| Formula | System | Method | Wiberg bond order from Bi to the ligand's O on N | Lowest Wiberg bond order from Bi to water | Highest Wiberg bond order from Bi to water |
|---|---|---|---|---|---|
| [Bi(NH₂OH)(H₂O)₇]³⁺(aq) | dodecahedral, singlet, ligand bound by 1 O on N, protonated at amine N; ligand, in any protonation state: hydroxylamine | ωB97M-V/SMD//B3LYP-D4 with no outer waters | 0.43 | 0.17 | 0.24 |